Simulation summary

CrBi2S2Te2, two-dimensional (2D) nanosheet, biaxially strained in plane by +4.5% by GGA-PBEsol (remark: doubtful) -> work function Φ 4.40 eV
iron selenide (FeSe), two-dimensional (2D) nanosheet, uniaxial ε = -1% along the shortest lattice translation by GGA-PBE (remark: doubtful) -> work function Φ 4.37 eV
ZrWS2Se2, two-dimensional (2D) nanosheet by optB88-vdW (remark: doubtful) -> work function Φ 5.32 eV
ReSTe, two-dimensional (2D) nanosheet by r²SCAN (remark: doubtful) -> work function Φ 3.79 eV
TaS2, sheet by WC -> work function Φ 5.96 eV
ReWS2Se2, two-dimensional (2D) nanosheet, cell parameters taken from NbWS2Se2 by GGA-PBE (remark: doubtful) -> work function Φ 4.45 eV
GeSnTe4, two-dimensional (2D) nanosheet by HSE06+D3(BJ) (remark: doubtful: this k-mesh is coarse for a metal) -> work function Φ 5.21 eV
carbon (C), two-dimensional (2D) nanosheet by GGA-PBEsol (remark: doubtful) -> work function Φ 4.31 eV
PbGeCTe, two-dimensional (2D) nanosheet by GGA-PBEsol (remark: doubtful) -> work function Φ 3.31 eV
CdNiTiTe4, two-dimensional (2D) nanosheet by GGA-PBE (remark: doubtful) -> work function Φ 4.61 eV
Mn4Se3Te, two-dimensional (2D) nanosheet by WC (remark: doubtful) -> work function Φ 4.07 eV
TaSnS4, two-dimensional (2D) nanosheet, biaxially strained in plane by +1% by GGA-PBE -> work function Φ 5.64 eV
SnGeBi4Se8, two-dimensional (2D) nanosheet, biaxially strained in plane by +2% by HSE06+D3(BJ) (remark: doubtful: the step to a band edge, which was taken from another method's bands, may not hold here) -> work function Φ 5.93 eV
titanium trichloride (TiCl3), two-dimensional (2D) nanosheet, cell parameters taken from AlCl3 by GGA-PBE -> work function Φ 5.22 eV
TaMoO4, two-dimensional (2D) nanosheet by LDA+U -> work function Φ 7.70 eV
LaZrBr2, two-dimensional (2D) nanosheet, biaxially strained in plane by +2.4% by r²SCAN (remark: doubtful) -> work function Φ 4.35 eV
Nb3S5Se, two-dimensional (2D) nanosheet by GGA-PBE (remark: doubtful) -> work function Φ 5.80 eV
FeCoO4, two-dimensional (2D) nanosheet by PBE+U (remark: doubtful) -> work function Φ 7.01 eV
MoTe2, sheet by GGA-PBEsol -> work function Φ 4.56 eV
SnTeSe, two-dimensional (2D) nanosheet, cell parameters taken from WTeSe by HSE06 (remark: doubtful: this k-mesh is coarse for a metal) -> work function Φ 4.60 eV
TiMoSe3Te, sheet, on the lattice of WMoSe3Te by GGA-PBEsol (remark: doubtful) -> work function Φ 5.45 eV
NbS2, sheet by WC -> work function Φ 5.38 eV
MoReS4, sheet by r²SCAN -> work function Φ 4.53 eV
MoReS3Se, sheet by LDA (remark: doubtful) -> work function Φ 4.57 eV